Calculated properties

thermal ALD of Ir on Ir(111) from Ir(acac)(CO)2, then H2, doses: 10 Pa for 2 s then 100 Pa for 10 s, with 5 s purges, acac: acetylacetonate / a mean-field microkinetic model on optB88-vdW//rev-vdW-DF2 (worse than guessing on published processes) (remark: this model missed its lab check; the model has no sink for the precursor's carbon, so any that stays limits growth; unlimited, CVD-like growth from an endless supply of gas, with solid C favoured) / net GPC (Ir, 400 °C) 9.0 atoms/nm²